Calculated properties

Si(100)-(2×1) with one Si–NH₂ and one Si–H per dimer and all Si–NH₂ sites along the same edge of the row, reaction Si-H* + MoO2Cl2 → Si-(MoO2Cl2·H)*, slab cell with a surface area of 1.18 nm²
functional: HSE06-D3(BJ)//r2SCAN+rVV10
remark: not checked against measurements
reaction energy with the products still adsorbed, referenced to the separated reactants: -1.58 eV

(0001) surface of wurtzite CoO bearing 5.7 bridging OH groups per square nanometre, representing cobalt native oxide, reaction Ru(PhEt)(Et-chd) → C16H21Ru* + H* (by C-H scission, and then H2O leaves to the gas, taking the surface's OH with it; Ru(PhEt)(Et-chd) = (1-ethyl-1,4-cyclohexadiene)(ethylbenzene)ruthenium), slab cell with a surface area of 1.40 nm²
functional: optB88-vdW//r2SCAN+rVV10
remark: not checked against measurements; this method nearly closes the oxide's gap
reaction energy with the products still adsorbed, referenced to the separated reactants: -0.46 eV
reaction energy from the separated reactants to the separated products: 0.47 eV
product desorption energy: 0.93 eV

bare TiN(100), reaction [C4H9S]* + InMe3 → Me* + [C4H9S]InMe2 (InMe3 = trimethylindium) at a full inhibitor layer of butanethiol (bound by BuSH → C4H9S* + ½ H2; 5.6 per nm²), 1.78 nm² cell
functional: optB88-vdW//r2SCAN+rVV10
remark: not checked against measurements; in the adsorbed product the ligand only bridges to the surface; other bonds change too; the reference layer relaxed to a lower form
reaction energy with the products still adsorbed, referenced to the separated reactants: 1.14 eV

clean Rh(111) surface, reaction Ru(tmm)(CO)3 → C7H5O3Ru* + H* (by C-H scission; Ru(tmm)(CO)3 = tricarbonyl(trimethylenemethane)ruthenium), slab cell with a surface area of 0.99 nm²
functional: r2SCAN+rVV10
remark: not checked against measurements; other bonds change too; r2SCAN+rVV10's magnetism here may be an artefact
ΔE_rxn (separated reactants → adsorbed products, surface annealed): -4.17 eV

amorphous SiO₂ with 4.1 OH per 100 Å² of surface, reaction O-H* + RuO4 → O-RuO3(OH)* at a full inhibitor layer of (dimethylamino)dimethyl(octyl)silane (bound by SiMe2(nOct)(NMe2) + H* → SiC10H23* + C2H7N; 2.8 per nm²), less one molecule per cell,, slab cell with a surface area of 1.45 nm²
functional: rev-vdW-DF2//r2SCAN+rVV10
remark: not checked against measurements; one patch of a glass that a learned potential made; the reference layer relaxed to a lower form; the slab has a lower form
reaction energy with the products still adsorbed, referenced to the separated reactants: 0.90 eV

clean Ru(0001) surface, reaction [C6H6O3P]* + Ru(tmm)(CO)3 → [C6H6O3P]Ru(tmm)(CO)2* + CO (Ru(tmm)(CO)3 = tricarbonyl(trimethylenemethane)ruthenium) at a full inhibitor layer of phenylphosphonic acid (bound by PhPO3H2 → PC6H6O3* + ½ H2; 1.9 per nm²), slab cell with a surface area of 1.57 nm²
functional: optB88-vdW//r2SCAN+rVV10
remark: not checked against measurements
reaction energy with the products still adsorbed, referenced to the separated reactants: 0.46 eV
reaction energy from the separated reactants to the separated products: 0.88 eV

clean Cu(111) surface, reaction HfCp2Me2 → Hf(C5H5)2Me* + Me* (HfCp2Me2 = bis(cyclopentadienyl)dimethylhafnium) at a full inhibitor layer of pyridine (bound by pyridine → C5H4N* + ½ H2; 4.7 per nm²), less one molecule per cell,, slab cell with a surface area of 1.48 nm²
functional: optB88-vdW//r2SCAN+rVV10
remark: not checked against measurements
reaction energy with the products still adsorbed, referenced to the separated reactants: 0.24 eV

a-MoO₃ with 4.1 OH/nm² (Mo native oxide model), reaction Ru(tmm)(CO)3 → Ru(tmm)(CO)2* + CO (Ru(tmm)(CO)3 = tricarbonyl(trimethylenemethane)ruthenium) at a full inhibitor layer of butylphosphonic acid (bound by BuPO3H2 + OH* → PC4H10O3* + H2O; 3.4 per nm²), less one molecule per cell,, slab cell with a surface area of 1.46 nm²
functional: rev-vdW-DF2//r2SCAN+rVV10
remark: not checked against measurements; one patch of a glass that a learned potential made; the reference layer relaxed to a lower form
reaction energy with the products still adsorbed, referenced to the separated reactants: 1.53 eV

amorphous HfO₂ with 6.7 OH per 100 Å² of surface, reaction C3H4F3S* + H* → CF3C2H4SH at a full inhibitor layer of CF3C2H4SH (bound by CF3C2H4SH + OH* → C3H4SF3* + H2O; 3.3 per nm²), slab cell with a surface area of 1.19 nm²
functional: ωB97M-V//r2SCAN+rVV10
remark: r2SCAN+rVV10 missed its lab check on layers' densities and losses; one patch of a glass that a learned potential made
energy of reaction to the adsorbed products: 1.08 eV
energy of reaction to the separated products: 2.47 eV
product desorption energy: 1.38 eV

clean Pt(111) surface, reaction MoO2Cl2 → MoO2Cl* + Cl* at a full inhibitor layer of pyridine (bound by pyridine → C5H4N* + ½ H2; 4.2 per nm²), slab cell with a surface area of 1.67 nm²
functional: optB88-vdW//r2SCAN+rVV10
remark: not checked against measurements; the inhibitors move aside, over an unknown barrier
reaction energy with the products still adsorbed, referenced to the separated reactants: -0.54 eV

clean W(110) surface, reaction MoCl5 → MoCl5* (between the inhibitors) at a full inhibitor layer of butanethiol (bound by BuSH → C4H9S* + ½ H2; 6.1 per nm²), less one molecule per cell,, slab cell with a surface area of 1.48 nm²
functional: rev-vdW-DF2//r2SCAN+rVV10
remark: not checked against measurements; the inhibitors move aside, over an unknown barrier; the reference layer relaxed to a lower form
reaction energy with the products still adsorbed, referenced to the separated reactants: -3.82 eV

Si₀.₅Ge₀.₅(100)-(2×1):H (1 H per dimer atom), reaction MoCl5 → MoCl5* (in which the surface's Si-Ge bond parts), slab cell with a surface area of 1.22 nm²
functional: r2SCAN+rVV10
remark: not checked against measurements; one random arrangement of the alloy; other bonds change too
reaction energy with the products still adsorbed, referenced to the separated reactants: -0.54 eV

bare cubic TaN(100), distorted, reaction MoO2Cl2 → MoO2Cl* + Cl* at a full inhibitor layer of (dimethylamino)trimethylsilane (bound by SiMe3(NMe2) → SiC5H14N* + ½ H2; 1.9 per nm²), slab cell with a surface area of 1.54 nm²
functional: optB88-vdW//r2SCAN+rVV10
remark: not checked against measurements; its electronic state is in doubt; the ideal slab's distortion is peculiar to this cell
reaction energy with the products still adsorbed, referenced to the separated reactants: -5.54 eV

amorphous Al₂O₃ with 7.2 OH per 100 Å² of surface, reaction [C6H5FN]* + MoCl5 → Cl* + [C6H5FN]MoCl4 at a full inhibitor layer of FC6H4NH2 (bound by FC6H4NH2 + OH* → C6H5NF* + H2O; 3.6 per nm²), slab cell with a surface area of 1.11 nm²
functional: rev-vdW-DF2//r2SCAN+rVV10
remark: not checked against measurements; one patch of a glass that a learned potential made; the slab has a lower form
reaction energy from the separated reactants to the separated products: -0.14 eV

hydrogen-terminated 4H-SiC(0001) surface with one H bonded to each topmost Si, reaction Si-H* + HfCp(NMe2)3 → Si-NMe2* + HfH(C5H5)(NMe2)2 (HfCp(NMe2)3 = (cyclopentadienyl)tris(dimethylamido)hafnium), slab cell with a surface area of 0.98 nm²
functional: optB88-vdW//r2SCAN+rVV10
remark: not checked against measurements; on the hexagonally stacked one of this polytype's two terraces
reaction energy with the products still adsorbed, referenced to the separated reactants: -0.11 eV
reaction energy from the separated reactants to the separated products: 0.76 eV
product desorption energy: 0.87 eV

Ge(100) (2×1) reconstructed surface with every dimer atom capped by one H, reaction Ge-H* + AsH3 → Ge-AsH2* + H2, slab cell with a surface area of 1.28 nm²
functional: ωB97M-V//r2SCAN+rVV10
remark: not checked against measurements
reaction energy with the products still adsorbed, referenced to the separated reactants: -0.53 eV
reaction energy from the separated reactants to the separated products: -0.45 eV
product desorption energy: 0.08 eV